Simulation summary

PdSn6Bi2 (P31m, no. 157), bismuth-site lead, 1 in every 6 substituted / PET-OMat-S (machine-learned potential) / energy of substitution: -0.14 eV
La2YBiTe2 (C2) / DFT (r2SCAN) / compression modulus: 57 GPa
GaAl2PSb2 (Imm2), (100) surface, 10.5 Å film / r2SCAN+SOC (remark: doubtful: it includes the strain energy of another functional's geometry) / surface energy σ: 0.64 J m⁻²
Sr4Cu4ScAl3N4 (I4mm, no. 107) / hybrid DFT (HSE06) / mean atomic volume: 18.0 Å³/atom
LaScNi2Ga2 (10-10) surface (P-3m1, no. 164), 14.7-Å-thick slab / DFT-PBEsol (remark: doubtful: the cells may differ in a second way, such as a distortion that only some of them made, so their differences needn't come from the stated change) / D(E) averaged from about 0.2 eV below to about 0.2 eV above E_F: 0.731 states/eV per atom
Pd3Cu2In (Cmmm), (010) surface, 6.2 Å film / DFT (r2SCAN) / work function Φ: 4.66 eV
sodium orthogermanate (P-1, no. 2) / DFT (LDA) / computed largest energy gap near the Fermi level: 2.852 eV / computed highest occupied to lowest unoccupied eigenvalue gap: 2.852 eV
K5AgO2Cl2 (Cmmm, no. 65) / DD-r2SCANH / computed largest energy gap near the Fermi level: 4.978 eV / computed highest occupied to lowest unoccupied eigenvalue gap: 4.978 eV
Hf2IrPd (Cmcm, no. 63) / DFT-PBEsol / Debye temperature derived from elastic moduli: 222.6 K
ErPt (010) surface (Pnma, no. 62), 4.4-Å-thick slab / DFT-PBEsol / D(E) averaged from about 0.2 eV below to about 0.2 eV above E_F: 3.918 states/eV per atom / degree of spin polarisation around E_F: -87.90 % / largest local spin magnetic moment μ_spin: 2.536 μB
Hf3Zr2Se6Te4 (P3m1, no. 156), neutral selenium-on-tellurium antisite (site 1 of 4), cell size N_atoms = 45 / r2SCAN+D3(BJ) / average outward breathing displacement of the defect's nearest neighbours: -0.064 Å / maximum displacement of a host atom from its unrelaxed position: 0.067 Å
TiRu3Al2 (P-3m1) / DFT (r2SCAN) / computed bandgap: 0.00 eV
Ca2CdO3 (P-3m1), (10-10) surface, 11.7 Å film / r2SCAN-L / EA: 2.33 eV
Cs3NaLa2Ru2O12 (P-4m2, no. 115) / SevenNet-l3i5 (machine-learned potential) / maximum phonon frequency at Γ (simulation cell): 679.4 1/cm / enthalpy of mixing ΔH_mix from the Fm-3m end members Cs2LaRuO6 and Na2LaRuO6: -1.496 meV atom⁻¹
BeAg2GeSe4 (I-4), S substituting for Se, 1 in 16 / DFT (r2SCAN) / computed largest energy gap near the Fermi level: 1.174 eV / computed highest occupied to lowest unoccupied eigenvalue gap: 1.174 eV
indium antimonide (P3m1, no. 156), antimony-site tellurium, 1 in every 18 substituted / AM05 (remark: doubtful: it includes the strain energy of another functional's geometry) / energy of substitution: -0.13 eV